{"formula": "Ba2MgAg3Sn4 intermetallic", "sg": "P-4m2", "case": "neutral antisite Mg on the Ag sublattice (5-fold site), 30-atom cell", "xc": "HSEsol", "mean density of states in a window of roughly ±0.4 eV centred on EF [states/eV per atom]": 0.361}
{"formula": "silver bromide (AgBr3)", "sg": "R-3m", "case": "(10-10) facet, 12.1 Å film", "xc": "r2SCAN", "surface energy per unit area [J m⁻²]": 0.10}
{"formula": "VFeGa intermetallic", "sg": "I4mm", "case": "(110) facet, 14.1 Å film", "xc": "r2SCAN+rVV10", "surface energy per unit area [J m⁻²]": 2.22}
{"formula": "NaC4N3", "sg": "P-1", "xc": "DD-r2SCANH", "calculated maximum bandgap in the neighbourhood of the Fermi energy [eV]": 7.228, "calculated gap between the highest occupied and lowest unoccupied levels [eV]": 7.228}
{"formula": "Ga2NP", "sg": "P-4m2", "case": "neutral Ga vacancy (next to 4 P), 32-atom cell, from the pure elements", "xc": "PBEsol", "remark": "doubtful", "energy of formation [eV]": 2.46}
{"formula": "wurtzite MgTe", "sg": "P63mc", "case": "Y substituting for Mg, 1 in 24", "xc": "HSE06", "remark": "doubtful: the k-mesh, or the interpolation on it, may be too coarse", "calculated maximum bandgap in the neighbourhood of the Fermi energy [eV]": 3.061, "highest spin magnetic moment among all atomic sites [μ_B]": 0.013, "observed": "undoped MgTe (β, wurtzite, P63mc): band gap = 3.49 eV (direct)"}
{"formula": "manganese antimonide (Mn3Sb2)", "sg": "R-3m", "case": "(10-11) facet, 13.4 Å film", "xc": "r2SCAN", "total magnetic moment per atom [μB/atom]": 2.24}
{"formula": "Fe3CoNi4 intermetallic", "sg": "R3m", "case": "Cu replacing Ni (site 3 of 4), 25% Cu", "xc": "rVV10", "mean density of states in a window of roughly ±0.4 eV centred on EF [states/eV per atom]": 1.217, "spin polarisation near the Fermi level [%]": -14.74, "M_tot per cell [μ_B]": 9.112, "highest spin magnetic moment among all atomic sites [μ_B]": 2.406}
{"formula": "BaZnSn2", "sg": "Cmcm", "case": "(001) surface, 7.1 Å film", "xc": "HSE06", "remark": "doubtful", "electron work function [eV]": 3.88}
{"formula": "titanium iron ruthenium silicide (Ti3Fe2Ru4Si3)", "sg": "Imm2", "xc": "vdW-DF2", "incompressibility [GPa]": 200}
{"formula": "(11-20) BaFeO6I surface", "sg": "P312", "case": "5.2 Å film", "xc": "r2SCAN+rVV10", "remark": "not the ground state", "ionization energy [eV]": 6.10}
{"formula": "LiCd2AlSe4", "sg": "I-4", "xc": "PBEsol", "cell length a [Å]": 5.845, "c-axis length [Å]": 11.79}
{"formula": "MoSiGe", "sg": "P3212", "xc": "MACE-MPA-0 (machine-learned potential)", "polycrystalline shear wave velocity [km/s]": 4.073, "elastic Debye temperature θD [K]": 553.4}
{"formula": "yttrium zirconium copper silicide (YZrCu4Si4)", "sg": "P4/mmm", "xc": "r2SCAN", "elastic stiffness coefficient c33 [GPa]": 236.7, "elastic stiffness coefficient c44 [GPa]": 95.53, "polycrystalline Poisson's ratio ν (Hill average)": 0.256}
{"formula": "YNi2Al2 intermetallic", "sg": "I4/mmm", "case": "(100) facet, 4.0 Å film", "xc": "r2SCAN", "electron work function [eV]": 3.85}
{"formula": "CaFe2Si2", "sg": "I4/mmm", "case": "neutral Si vacancy, 25-atom cell", "xc": "r2SCAN", "mean outward NN displacement Δr around the defect [Å]": -0.024, "maximum host-atom displacement [Å]": 0.320}
{"formula": "TaPtSe3Te", "sg": "Cm", "case": "freestanding sheet, 1 layer", "xc": "r2SCAN+SOC", "remark": "doubtful: it includes the strain energy of another functional's geometry", "E_form [eV/atom]": -0.50}
{"formula": "(11-20) BaInTeO6 surface", "sg": "P312", "case": "10.9 Å film", "xc": "HSE06", "remark": "doubtful: it includes the strain energy of another functional's geometry", "surface energy per unit area [J m⁻²]": 0.88}
{"formula": "Ca2PdAu", "sg": "P4/mmm", "xc": "r2SCAN", "cell length a [Å]": 3.582, "c-axis length [Å]": 7.012}
{"formula": "Ga2AlB5N8", "sg": "R3m", "xc": "PBEsol", "incompressibility [GPa]": 273}
{"formula": "In6NP5", "sg": "P3m1", "case": "neutral O at an interstitial site, 36-atom cell", "xc": "r2SCAN", "calculated gap between the highest occupied and lowest unoccupied levels [eV]": 0.000}
{"formula": "MgBePbGeP4", "sg": "I-4", "xc": "SG4", "polycrystalline shear wave velocity [km/s]": 2.857, "elastic Debye temperature θD [K]": 343.9}
{"formula": "palladium boride (Pd2B)", "sg": "Pnnm", "case": "Cd replacing Pd, 1 in 16", "xc": "mBEEF", "mean density of states in a window of roughly ±0.4 eV centred on EF [states/eV per atom]": 0.237}
{"formula": "magnesium silver bismuth antimonide (Mg2Ag2BiSb)", "sg": "Imma", "xc": "MACE-MPA-0 (machine-learned potential)", "arithmetic mean of the Voigt and Reuss shear moduli [GPa]": 12.06, "VRH-averaged elastic modulus E [GPa]": 33.45, "highest Gamma-point phonon wavenumber of the calculated cell [cm-1]": 189.1, "polycrystalline Poisson's ratio ν (Hill average)": 0.387, "longitudinal sound speed in the polycrystalline material [km/s]": 3.030, "polycrystalline shear wave velocity [km/s]": 1.303}